Computed values

amorphous In-Ga-Zn oxide (In:Ga:Zn = 1:4:1), O atom (bonded to 1 In, 1 Ga and 1 Zn; 3.75 Å from the defect) at an O vacancy (charge 0; the missing O was bonded to 1 In, 1 Ga and 2 Zn; nearest metals Zn at 1.7 Å, In at 1.7 Å, Zn at 1.8 Å, Ga at 2.4 Å and Ga at 3.6 Å)
functional: r2SCAN
remark: such values missed their lab check; a learned potential made the glass
quadrupole coupling C_Q of ¹⁷O: 5.55 MHz
field-gradient asymmetry η: 0.25

amorphous oxide of Ga and Zn in the atomic ratio 1:2, O atom (bonded to 2 Ga and 1 Zn; 3.20 Å from the defect) at interstitial H (charge -1; as a hydroxyl; nearest metals Zn at 2.4 Å, Zn at 2.4 Å, Zn at 2.7 Å, Zn at 2.9 Å and Ga at 3.3 Å)
functional: HSE06 on r²SCAN geometries
remark: such values missed their lab check; a learned potential made the glass; metals trap two of the electrons, and in HSE06 such forms are almost never as stable as charge +1; includes a lasting rearrangement of the glass
quadrupole coupling C_Q of ¹⁷O: 5.65 MHz

amorphous oxide of Ga and Zn in the atomic ratio 5:1, O atom (bonded to 3 Ga; 3.54 Å from the defect) at interstitial H (charge -1; as a hydroxyl; nearest metals Ga at 2.3 Å, Ga at 2.4 Å, Ga at 2.4 Å, Zn at 2.7 Å and Ga at 3.1 Å)
functional: r2SCAN
remark: such values missed their lab check; a learned potential made the glass; metals trap two of the electrons; includes a lasting rearrangement of the glass
quadrupole coupling C_Q of ¹⁷O: 4.51 MHz
field-gradient asymmetry η: 0.30

amorphous-phase Ga2O3, O atom (bonded to 3 Ga; 3.77 Å from the defect) at an O vacancy holding one H (charge -1; as H on metal; the missing O was bonded to 3 Ga; nearest metals Ga at 1.9 Å, Ga at 1.9 Å, Ga at 2.0 Å, Ga at 2.6 Å and Ga at 3.2 Å)
functional: LAK on r²SCAN geometries
remark: such values missed their lab check; a learned potential made the glass; metals trap two of the electrons
quadrupole coupling C_Q of ¹⁷O: 4.67 MHz

amorphous In-Zn oxide (In:Zn = 2:1), O atom (bonded to 2 In and 2 Zn; 2.93 Å from the defect) at an O vacancy holding two H (charge +2; as one H on metal and a hydroxyl; the missing O was bonded to 4 In; nearest metals In at 2.1 Å, In at 2.3 Å, In at 2.3 Å, In at 2.7 Å and Zn at 3.7 Å)
functional: LAK on r²SCAN geometries
remark: such values missed their lab check; a learned potential made the glass
quadrupole coupling C_Q of ¹⁷O: 3.87 MHz

amorphous oxide with a metal composition of In:Ga:Zn = 5:1:3, O atom (bonded to 4 In at 2.14 to 2.21 Å), undefected host, quenched structure no. 5
functional: r2SCAN
remark: such values missed their lab check; a learned potential made the glass
quadrupole coupling C_Q of ¹⁷O: 2.44 MHz
field-gradient asymmetry η: 0.81

amorphous oxide of In and Ga in the atomic ratio 1:5, O atom (bonded to 2 In and 1 Ga; 3.19 Å from the defect) at interstitial H (charge -1; as a hydroxyl; nearest metals Ga at 2.6 Å, Ga at 2.6 Å, Ga at 2.7 Å, Ga at 2.8 Å and Ga at 3.0 Å)
functional: r2SCAN
remark: such values missed their lab check; a learned potential made the glass; metals trap two of the electrons, and in HSE06 such forms are almost never as stable as charge +1; includes a lasting rearrangement of the glass
quadrupole coupling C_Q of ¹⁷O: 5.69 MHz
field-gradient asymmetry η: 0.26

amorphous oxide of In and Ga in the atomic ratio 1:2, O atom (bonded to 3 Ga; 2.91 Å from the defect) at an O vacancy (charge +2; the missing O was bonded to 3 Ga; nearest metals Ga at 2.1 Å, Ga at 2.4 Å, Ga at 2.5 Å, In at 3.2 Å and Ga at 3.3 Å)
functional: HSE06 on r²SCAN geometries
remark: such values missed their lab check; a learned potential made the glass
quadrupole coupling C_Q of ¹⁷O: 5.43 MHz

amorphous oxide with a metal composition of In:Ga:Zn = 3:1:1, O atom (bonded to 3 In and 1 Zn; 3.03 Å from the defect) at an O vacancy (charge 0; the missing O was bonded to 4 In; nearest metals In at 1.9 Å, In at 2.3 Å, In at 2.6 Å, In at 2.6 Å and In at 2.8 Å)
functional: r2SCAN
remark: such values missed their lab check; a learned potential made the glass; it may ionize in a larger cell
quadrupole coupling C_Q of ¹⁷O: -1.26 MHz
field-gradient asymmetry η: 0.17

amorphous oxide of In and Zn in the atomic ratio 1:2, O atom (bonded to 2 In and 1 Zn; 1.65 Å from the defect) at interstitial H (charge +1; as a hydroxyl; nearest metals Zn at 2.2 Å, Zn at 2.5 Å, In at 2.6 Å, In at 2.6 Å and In at 2.8 Å)
functional: LAK on r²SCAN geometries
remark: such values missed their lab check; a learned potential made the glass
quadrupole coupling C_Q of ¹⁷O: 3.36 MHz

amorphous oxide with a metal composition of In:Ga:Zn = 2:3:1, O atom (bonded to 1 In and 2 Ga; 3.42 Å from the defect) at an O vacancy holding one H (charge +1; as H on metal; the missing O was bonded to 1 In, 2 Ga and 1 Zn; nearest metals Ga at 1.8 Å, Zn at 2.2 Å, In at 2.4 Å, Ga at 3.1 Å and Zn at 3.5 Å)
functional: r2SCAN
remark: such values missed their lab check; a learned potential made the glass; includes a lasting rearrangement of the glass
quadrupole coupling C_Q of ¹⁷O: 5.30 MHz
field-gradient asymmetry η: 0.75

amorphous oxide of In and Zn in the atomic ratio 5:1, O atom (bonded to 3 In; 2.71 Å from the defect) at an O vacancy with one H 2.1 Å away (charge -1; as H on metal; the missing O was bonded to 3 In; the metals nearest to the vacant site are In at 1.7 Å, In at 1.8 Å, In at 2.2 Å, In at 3.6 Å and In at 3.9 Å)
functional: r2SCAN
remark: such values missed their lab check; a learned potential made the glass; the structure isn't a minimum in HSE06; metals trap two of the electrons, and in HSE06 such forms are almost never as stable as charge +1
quadrupole coupling C_Q of ¹⁷O: -3.94 MHz
field-gradient asymmetry η: 0.31